First-principles data

Ga3CuZr2 (R-3m, No. 166); PET-OMat-S (machine-learned potential); mean atomic volume: 16.8 A^3/atom
CuAgCo4 (Amm2, No. 38); DFT (r2SCAN); computed bandgap: 0.00 eV